| formula | symmetry | system | method | volume [Å³ per atom] |
|---|---|---|---|---|
| ZnRhTe | F-43m | under biaxial strain of -1.2% in the (110) plane | PET-OMAD-S (machine-learned potential) | 19 |
| PbSbNO₂ | P4/mmm | - | CHGNet 0.3.0 (machine-learned potential) | 14 |